{"formula": "diamond cubic Si", "case": "aluminum on a lattice site next to an interstitial carbon atom, charge 0, spin 1/2, about C2v symmetry, nucleus: Si with 4 Si at 2.33 to 2.36 Å, 3.24 Å from the atom with the most spin, mean of 4 alike", "xc": "DFT-HSE06", "remark": "the isotropic part lacks core polarization", "²⁹Si principal hyperfine coupling constant (smallest in magnitude) [MHz]": -29.7, "²⁹Si principal hyperfine coupling constant (intermediate in magnitude) [MHz]": -30.7, "largest-magnitude principal value of the ²⁹Si hyperfine tensor [MHz]": -43.3}
{"formula": "beta-Si3N4", "case": "substitutional arsenic impurity at the nitrogen site, charge +1, spin 1/2, on the N site with 3 Si at a mean 1.73 Å, about C3h symmetry, nucleus: Si with 3 N at 1.70 to 1.71 Å and 1 As at 2.18 Å, 2.18 Å from the atom with the most spin, mean of 3 alike", "xc": "DFT-HSE06", "remark": "this charge is never the stable one; the isotropic part lacks core polarization", "²⁹Si principal hyperfine coupling constant (smallest in magnitude) [MHz]": 18.9, "²⁹Si principal hyperfine coupling constant (intermediate in magnitude) [MHz]": 19.8, "largest-magnitude principal value of the ²⁹Si hyperfine tensor [MHz]": 22.7}
{"formula": "4H-SiC", "case": "substitutional oxygen impurity at the carbon site next to a substitutional phosphorus impurity at the silicon site, 4H polytype, charge +2, spin 1/2, on the hexagonal site of C and the quasi-cubic site of Si, about Cs symmetry, nucleus: Si with 4 C at 1.87 to 1.92 Å, 3.09 Å from the atom with the most spin, mean of 2 alike", "xc": "DFT-HSE06", "remark": "the isotropic part lacks core polarization", "²⁹Si principal hyperfine coupling constant (smallest in magnitude) [MHz]": -10.4, "²⁹Si principal hyperfine coupling constant (intermediate in magnitude) [MHz]": -11.0, "largest-magnitude principal value of the ²⁹Si hyperfine tensor [MHz]": -13.9}
{"formula": "quartz (SiO2)", "sg": "P3221, no. 154", "case": "substitutional aluminum impurity at the silicon site next to a substitutional fluorine impurity at the oxygen site, charge +1, spin 1/2, about C1 symmetry, nucleus: Si with 4 O at 1.59 to 1.65 Å, 1.65 Å from the atom with the most spin", "xc": "DFT-HSE06", "remark": "HSE06, which gave the structure, may spread the hole too far; the isotropic part lacks core polarization", "²⁹Si principal hyperfine coupling constant (smallest in magnitude) [MHz]": 20.1, "²⁹Si principal hyperfine coupling constant (intermediate in magnitude) [MHz]": 21.1, "largest-magnitude principal value of the ²⁹Si hyperfine tensor [MHz]": 22.0}